- CsMgTlF₄ (I4mm, tetragonal), neutral fluorine vacancy defect (v_F) (2-fold site), 35-atom cell, μi = μi(pure element): SevenNet-0 (machine-learned potential) E_form 3.79 eV